{"compound": "ZrPd2Pt5", "space_group": "Fmmm", "method": "r2SCAN", "absorptive part of the interband relative permittivity at 0.5 eV": 97, "absorptive part of the interband relative permittivity at 0.75 eV": 69, "absorptive part of the interband relative permittivity at 1 eV": 59, "absorptive part of the interband relative permittivity at 1.25 eV": 53, "absorptive part of the interband relative permittivity at 1.5 eV": 45, "absorptive part of the interband relative permittivity at 2 eV": 29}
{"compound": "cubic V3Fe5", "space_group": "Im-3m, no. 229", "method": "r2SCAN", "absorptive part of the interband relative permittivity at 0.5 eV": 38, "absorptive part of the interband relative permittivity at 0.75 eV": 39, "absorptive part of the interband relative permittivity at 1 eV": 33, "absorptive part of the interband relative permittivity at 1.25 eV": 42, "absorptive part of the interband relative permittivity at 1.5 eV": 32, "absorptive part of the interband relative permittivity at 2 eV": 20}
{"compound": "tetragonal Pt4CuAl3", "space_group": "I4/mmm, no. 139", "method": "r2SCAN", "absorptive part of the interband relative permittivity at 3 eV": 14, "absorptive part of the interband relative permittivity at 5 eV": 5.9}
{"compound": "BaSn4", "space_group": "Cmcm", "method": "r2SCAN", "absorptive part of the interband relative permittivity at 0.5 eV": 123, "absorptive part of the interband relative permittivity at 0.75 eV": 67, "absorptive part of the interband relative permittivity at 1 eV": 56, "absorptive part of the interband relative permittivity at 1.25 eV": 40, "absorptive part of the interband relative permittivity at 1.5 eV": 32, "absorptive part of the interband relative permittivity at 2 eV": 18}
{"compound": "C15 SrPd2", "method": "r2SCAN", "absorptive part of the interband relative permittivity at 3 eV": 9.8, "absorptive part of the interband relative permittivity at 5 eV": 5.5}
{"compound": "monoclinic La4NBrCl4", "space_group": "C2/m, no. 12", "method": "r2SCAN+rVV10", "absorptive part of the interband relative permittivity at 0.5 eV": 1.5, "absorptive part of the interband relative permittivity at 0.75 eV": 2.2, "absorptive part of the interband relative permittivity at 1 eV": 7.5, "absorptive part of the interband relative permittivity at 1.25 eV": 12, "absorptive part of the interband relative permittivity at 1.5 eV": 13, "absorptive part of the interband relative permittivity at 2 eV": 4.7}
{"compound": "orthorhombic BaAl2Si2", "space_group": "Pnma, no. 62", "method": "r2SCAN", "absorptive part of the interband relative permittivity at 3 eV": 28, "absorptive part of the interband relative permittivity at 5 eV": 7.6}
{"compound": "hexagonal HfTa2", "space_group": "P63/mmc, no. 194", "method": "r2SCAN", "absorptive part of the interband relative permittivity at 3 eV": 23, "absorptive part of the interband relative permittivity at 5 eV": 7.8}
{"compound": "Ba2GeBi5", "space_group": "I4mm", "method": "r2SCAN+rVV10", "absorptive part of the interband relative permittivity at 3 eV": 11, "absorptive part of the interband relative permittivity at 5 eV": 5.9}
{"compound": "monoclinic Y2PdZn2", "space_group": "C2/m, no. 12", "method": "r2SCAN", "absorptive part of the interband relative permittivity at 3 eV": 6.4, "absorptive part of the interband relative permittivity at 5 eV": 4.5}
{"compound": "hcp Tm", "space_group": "P63/mmc, no. 194", "method": "r2SCAN", "absorptive part of the interband relative permittivity at 0.5 eV": 24, "absorptive part of the interband relative permittivity at 0.75 eV": 22, "absorptive part of the interband relative permittivity at 1 eV": 21, "absorptive part of the interband relative permittivity at 1.25 eV": 22, "absorptive part of the interband relative permittivity at 1.5 eV": 20, "absorptive part of the interband relative permittivity at 2 eV": 18}
{"compound": "RhPtAl2", "space_group": "P4/mmm", "method": "r2SCAN", "absorptive part of the interband relative permittivity at 0.5 eV": 33, "absorptive part of the interband relative permittivity at 0.75 eV": 38, "absorptive part of the interband relative permittivity at 1 eV": 19, "absorptive part of the interband relative permittivity at 1.25 eV": 11, "absorptive part of the interband relative permittivity at 1.5 eV": 10, "absorptive part of the interband relative permittivity at 2 eV": 8.6}
{"compound": "La2YIr4Ge3", "space_group": "P-4m2", "method": "r2SCAN", "absorptive part of the interband relative permittivity at 3 eV": 18, "absorptive part of the interband relative permittivity at 5 eV": 9.2}
{"compound": "tetragonal Y2Pd3AgSn4", "space_group": "P-4m2, no. 115", "method": "r2SCAN", "absorptive part of the interband relative permittivity at 3 eV": 11, "absorptive part of the interband relative permittivity at 5 eV": 7.1}
{"compound": "hexagonal DyMgAg", "space_group": "P-62m, no. 189", "method": "r2SCAN", "absorptive part of the interband relative permittivity at 0.5 eV": 108, "absorptive part of the interband relative permittivity at 0.75 eV": 51, "absorptive part of the interband relative permittivity at 1 eV": 29, "absorptive part of the interband relative permittivity at 1.25 eV": 20, "absorptive part of the interband relative permittivity at 1.5 eV": 20, "absorptive part of the interband relative permittivity at 2 eV": 16}
{"compound": "monoclinic NiCu4Al5", "space_group": "C2/m, no. 12", "method": "r2SCAN", "absorptive part of the interband relative permittivity at 0.5 eV": 49, "absorptive part of the interband relative permittivity at 0.75 eV": 29, "absorptive part of the interband relative permittivity at 1 eV": 18, "absorptive part of the interband relative permittivity at 1.25 eV": 12, "absorptive part of the interband relative permittivity at 1.5 eV": 11, "absorptive part of the interband relative permittivity at 2 eV": 14}